Computed values

amorphous InGaZnO4, O atom (of those within 4 Å) whose 1s level changes most at an O vacancy (charge 0)
functional: DFT (r2SCAN)
remark: such values missed their lab check; a learned potential made the glass; some sites may ionize in a larger cell; some sites include a lasting rearrangement of the glass
mean abs(C_Q) of ¹⁷O bonded to 2 In and 1 Ga (6 sites): 4.24 MHz
size of the quadrupole coupling C_Q of ¹⁷O (mean over the 8 sites where it's bonded to 2 In, 1 Ga and 1 Zn): 3.05 MHz
mean abs(C_Q) of ¹⁷O bonded to 2 In and 2 Zn (3 sites): 2.61 MHz
mean abs(C_Q) of ¹⁷O bonded to 3 In and 1 Ga (3 sites): 2.62 MHz
mean abs(C_Q) of ¹⁷O bonded to 1 In and 2 Ga (4 sites): 5.11 MHz
size of the quadrupole coupling C_Q of ¹⁷O (mean over the 7 sites where it's bonded to 1 In, 1 Ga and 1 Zn): 4.70 MHz